{"formula": "boundary diffusion of Co along the Σ5 (001) TGB in face-centered cubic Cu", "xc": "PBEsol", "remark": "the same calculation in r2SCAN missed its lab check", "energy difference between substitutional Co and the most stable state of Co there [eV]": 0.00, "energy of the Co–vacancy complex on Cu sites above the most stable Co configuration there [eV]": 0.52, "relative energy of the Co interstitial or interstitialcy, referenced to the most stable Co state there [eV]": 0.61}